Calculated properties

compound	symmetry	method	cell volume per atom [Å³ per atom]
ordered CsSr0.5Ca0.5Br3	Fm-3m, #225	PET-MAD-S 1.6 (machine-learned potential)	40